According to HSE06 ΔSCF on r2SCAN+rVV10 geometries, a surface Zn atom (bonded to 3 O, and to C of the adsorbate; 1.1 Å below the adsorbate-free surface's top heavy atom) beside intact adsorbed C2H4 on hydroxylated (0001) slab of wurtzite ZnO (bridging OH: 5.6 nm⁻²) (0.92 nm⁻² coverage) (remark: the slab has an unscreened polarization field; the slab's own field lowers the top's lines by roughly 0.2 eV against the substrate's; its calibration, in a metal, may not carry over; a bond of the surface opens) has a core-level Zn 2p3/2 binding energy (from the vacuum level of the adsorbate-free surface, calibrated to one measured line) of 1023.64 eV.